Computed values

With TASK, we obtain for a Ga dangling bond (backed by three N) with added H near the interface of Al2O3 on Al0.25Ga0.75N(0001) (0.8 Å from the Al2O3/Ga-face Al0.25Ga0.75N(0001) interface (interface 1), on the Al0.25Ga0.75N side) (remark: one site in one model; shallow levels aren't counted; a lower structure may be missing; the passivant doesn't stay bonded at the defect; the defect moves or rebonds away from this site) an energetically favoured charge state with E_F at the top of the Al0.25Ga0.75N valence band of 2 e and a charge state with the lowest formation energy for E_F at the CBM of Al0.25Ga0.75N of 0.00 e.